Simulation summary

a bilayer of α-In2Se3-type In2S3 (fourfold side down) on α-In2Se3-type In2S3 (fourfold side up) in AcBbA BcCaB stacking, under a vertical pressure of 4 GPa, sites lettered from the bottom, anions in capitals by r2SCAN+rVV10 (remark: not checked against measurements; a layer's own planes slip at some shifts, so it may keep its form only by symmetry) → valence band maximum relative to the vacuum above (at 0.29 of the way from Γ to M) -7.426 eV, share of the valence band maximum on layer 1 from the bottom 100 %, share of the valence band maximum on layer 2 from the bottom 0.00 %, conduction band minimum relative to the vacuum above (at Γ) -6.016 eV, share of the conduction band minimum on layer 1 from the bottom 44 %, share of the conduction band minimum on layer 2 from the bottom 56 %
SnSSe-GaSe heterobilayer in AbbA CbA stacking with SnSSe uppermost, its Se atoms at the interface, Sn in the middle and S outermost, stacking order: bottom → top, anions: uppercase, in-plane lattices: strained to match by DFT-LDA (remark: not checked against measurements) → valence band maximum relative to the vacuum above -6.170 eV, conduction band minimum relative to the vacuum above -5.591 eV
parallel GaSe-type AlSe/SnS₂ heterobilayer (AlSe on top) in AbC/BccB stacking, stacking order: bottom → top, anions: uppercase, in-plane lattices: strained to match by r2SCAN+rVV10 (remark: not checked against measurements) → valence band maximum relative to the vacuum above (at 0.31 of the way from Γ to K) -6.062 eV, share of the valence band maximum on layer 1 from the bottom 7 %, share of the valence band maximum on layer 2 from the bottom 93 %, conduction band minimum relative to the vacuum above (at M) -5.171 eV, share of the conduction band minimum on layer 1 from the bottom 99 %, share of the conduction band minimum on layer 2 from the bottom 1 %
a bilayer of SnSSe (Se-Sn-S from the bottom) on SnSe2 in AbC BcA stacking, sites lettered from the bottom, anions in capitals, strained to a common lattice by DFT-LDA (remark: not checked against measurements) → valence band maximum relative to the vacuum above -6.296 eV, conduction band minimum relative to the vacuum above -5.950 eV
parallel (P) GaSe-type AlS on HfS₂, stacked AbC AbbA from bottom to top, stacking order: bottom → top, anions: uppercase, in-plane lattices: strained to match by optB86b-vdW (remark: not checked against measurements) → valence band maximum relative to the vacuum above -6.263 eV, conduction band minimum relative to the vacuum above -5.271 eV
bilayer of α-In2Se3-type Al2Se3 (fourfold side down) in AbBcA BcCaB stacking, site order: bottom to top, uppercase = anion by optB86b-vdW (remark: not checked against measurements; rough, as the gap is nearly or fully closed) → valence band maximum relative to the vacuum above -6.591 eV, conduction band minimum relative to the vacuum above -6.501 eV
GaSe-type Ga₂SSe bilayer in AbbA BaaB stacking with the layers facing each other through their Se planes, each layer Se-Ga-Ga-S from the interface outward, site order: bottom to top, uppercase = anion by rev-vdW-DF2 with spin-orbit coupling (remark: not checked against measurements) → valence band maximum relative to the vacuum above (at 0.17 of the way from Γ to K) -6.020 eV, share of the valence band maximum on layer 1 from the bottom 50 %, share of the valence band maximum on layer 2 from the bottom 50 %, conduction band minimum relative to the vacuum above (at Γ) -4.407 eV, share of the conduction band minimum on layer 1 from the bottom 50 %, share of the conduction band minimum on layer 2 from the bottom 50 %
bilayer of GaSe-type Ga2SeTe (Te-Ga-Ga-Se from the bottom) on SnSe2 in AbC BccB stacking, stacking order: bottom → top, anions: uppercase, in-plane lattices: strained to match by rev-vdW-DF2 (remark: not checked against measurements; rough, as the gap is nearly or fully closed) → valence band maximum relative to the vacuum above -5.431 eV, conduction band minimum relative to the vacuum above -5.462 eV
AgBiP₂S₆ monolayer isostructural with monolayer CuInP₂S₆, P up, relaxed from a polar starting geometry by HSE06 on r2SCAN+rVV10 geometries (remark: not checked against measurements; it has no polar well) → valence band maximum relative to the vacuum above (at 0.47 of the way from Γ to M) -6.692 eV, conduction band minimum relative to the vacuum above (at K) -3.903 eV
bilayer of PtSSe (S-Pt-Se from the bottom) in AbC AbC stacking, site order: bottom to top, uppercase = anion by DFT-LDA (remark: not checked against measurements) → valence band maximum relative to the vacuum above -4.757 eV, conduction band minimum relative to the vacuum above -4.516 eV
bilayer of GaSe-type GaInS2 (S-Ga-In-S from the bottom) on HfSe2 in AbC BaaB stacking, stacking order: bottom → top, anions: uppercase, in-plane lattices: strained to match by HSE06 on r2SCAN+rVV10 geometries (remark: not checked against measurements) → valence band maximum relative to the vacuum above (at Γ) -6.479 eV, share of the valence band maximum on layer 1 from the bottom 100 %, share of the valence band maximum on layer 2 from the bottom 0.00 %, conduction band minimum relative to the vacuum above (at M) -5.281 eV, share of the conduction band minimum on layer 1 from the bottom 100 %, share of the conduction band minimum on layer 2 from the bottom 0.00 %
1L Al₂SeTe₂ (α-In₂Se₃ prototype, bottom→top Te-Al-Se-Al-Te), polar initial geometry, 4-coordinated metal lower and 6-coordinated metal upper, then relaxed by r2SCAN+rVV10 (remark: not checked against measurements) → valence band maximum relative to the vacuum above (at Γ) -5.898 eV, conduction band minimum relative to the vacuum above (at 0.96 of the way from Γ to M) -4.468 eV